Calculated properties

[r²SCAN with HSE06 band edges] scandium(III) sulfide (space group C2/m, No. 12), Cl-for-S substitution (ClS), 4i, frac. coords. 0.26 0 0.76, growth conditions minimizing the defect's E_form: ΔH_f (E_F = E_VBM + E_g/2) = -0.47 eV
[r²SCAN+rVV10 with HSE06 band edges] monoclinic silicon arsenide, As monovacancy (VAs), 4i, frac. coords. 0.35 0 0.95, growth conditions minimizing the defect's E_form (remark: further charges may be stable): ΔH_f (E_F = E_VBM + E_g/2) = 2.30 eV